Simulation summary

* VOBrF (space group P4mm): r2SCAN+U energy of formation -2.1 eV/atom